compound & symmetry & case & theory & remark & result \\
\hline
the reaction SiFCH3* → CH3* + SiF* on Si-terminated Mo5Si3(110) & - & - & harmonic transition-state theory on r2SCAN+rVV10//rev-vdW-DF2 & the same calculation in rev-vdW-DF2 missed its lab check on barriers & log10 kf(200 °C) in s⁻¹ -4.1; log10 kf(300 °C) in s⁻¹ -1.3; log10 kf(400 °C) in s⁻¹ 0.7; log10(k_rev/s⁻¹) at 300 °C, per site at unit coverages 2.2 \\
In-Zn-O in the amorphous phase (In:Zn at. ratio 1:5) & - & O atom (of a hydroxyl; neighbours Zn at 1.94 Å (which has 4 O), Zn at 2.03 Å (4 O), Zn at 2.26 Å (4 O); H at 0.983 Å; 0.98 Å from the defect) at interstitial H (charge +1; as a hydroxyl; nearest metals Zn at 2.2 Å, Zn at 2.4 Å, Zn at 2.4 Å, Zn at 2.7 Å and In at 2.7 Å) & LAK on r2SCAN geometries & such values missed their lab check; a learned potential made the glass; includes a lasting rearrangement of the glass; the sign means little, as η is near 1 & ¹⁷O C_Q -4.61 MHz; quadrupolar asymmetry parameter ηQ 0.99 \\
amorphous phase of In-Ga-Zn-O with 2:1:3 cation stoichiometry & - & O atom (of a hydroxyl; neighbours Zn at 2.06 Å (which has 4 O), Zn at 2.07 Å (4 O), In at 2.27 Å (5 O); H at 0.967 Å; 0.97 Å from the defect) at an O vacancy holding two H (charge +2; as one H on metal and a hydroxyl; the missing O was bonded to 3 In and 1 Zn; nearest metals In at 2.1 Å, In at 2.1 Å, Zn at 2.5 Å, In at 2.6 Å and Zn at 3.2 Å) & HSE06 on r2SCAN geometries & such values missed their lab check; a learned potential made the glass & ¹⁷O C_Q -7.19 MHz; quadrupolar asymmetry parameter ηQ 0.16 \\
tetragonal PTa & #109 & isolated 0.57 nm thick (001) slab, 4 atomic planes, different top and bottom terminations (top: Ta), ordered array of 9 F adatoms per nm² on the upper surface & PBEsol on rescaled r2SCAN geometries & not checked against measurements & surface binding energy per adsorbed F atom with respect to ½ F2 (negative if favourable, not ZPE-corrected) -4.96 eV \\